Y3PtAl3Si2 (P-62m), (10-10) surface, 17.8 Å film; LDA; electronic density of states near the Fermi level (within about 0.2 eV): 0.349 states/eV per atom
Ca2Zn4InGa3 (P-4m2), neutral Zn vacancy (site 1 of 3), 30-atom cell; r2SCAN; electronic density of states near the Fermi level (within about 0.4 eV): 0.353 states/eV per atom
cubic HgMnRb2Cl6 (Fm-3m), (100) facet, 10.8 Å thick film; r2SCAN (remark: not the ground state); nearest-neighbor distance averaged over all atoms: 2.635 angstrom; geometric slab thickness excluding atomic radii: 10.54 angstrom; minimum atomic pair distance r_min: 2.312 angstrom
orthorhombic Rh2Pt2Ca3Ge4 (Immm), Vac_Pt[0], 33 atoms per supercell; HSE06; electronic density of states near the Fermi level (within about 0.4 eV): 0.316 states/eV per atom
SnTi2ZrSe8, Vac_Se[0] (next to 1 Sn and 2 Ti) in a sheet, 24 atoms per supercell; PBEsol; electronic density of states near the Fermi level (within about 0.4 eV): 0.276 states/eV per atom
orthorhombic SnInNi2Co2Sb2 (Pmm2); r2SCAN; K_0: 129 GPa
CdSe (Fm-3m), Sr substituting for Cd, 1 in 16; r2SCAN; substitution energy E_sub: -3.17 eV
La2Hf2O5Se2 (I4/mmm), (101) surface, 12.0 Å film; HSE06; nearest-neighbor distance averaged over all atoms: 2.271 angstrom; geometric slab thickness excluding atomic radii: 10.87 angstrom; minimum atomic pair distance r_min: 1.933 angstrom
rhombohedral CuRu3Ta2Ti2 (R3m), Ni_Cu, 1-in-4 replacement; PET-OMat-S (machine-learned potential); substitution energy E_sub: -0.61 eV
La3SO3 (R-3); DSH; computed widest band gap in the vicinity of the Fermi level: 3.108 eV; computed energy gap between occupied and unoccupied states: 1.099 eV
orthorhombic Mo2C (Pnnm), Vac_Mo[0], molybdenum-rich, 24 atoms/cell; r2SCAN; defect formation energy: 2.59 eV
monoclinic Al4Cu5Ni (Cm), (010) facet, 8.1 Å thick film; N12 (remark: doubtful: it includes the strain energy of another functional's geometry); surface energy σ: 1.59 J m⁻²
tetragonal TlKCl2 (P4/mmm), Sr_K, 1-in-8 replacement; PBEsol+D3(BJ) (remark: doubtful: it includes the strain energy of another functional's geometry); substitution energy E_sub: -0.19 eV
Zr3RuFe2 (P4/mmm), (101) surface, 9.0 Å film; HISS (remark: doubtful); E_vac − E_F: 3.72 eV
cubic Pd7Fe (Fm-3m); PBEsol+DMFT; largest persistent d-electron local moment in the paramagnet: 3.173 μB; largest instantaneous d-electron local moment: 3.261 μB
tetragonal Al2Ni2PtRu (P4mm); r2SCAN-L; electronic density of states near the Fermi level (within about 0.2 eV): 0.882 states/eV per atom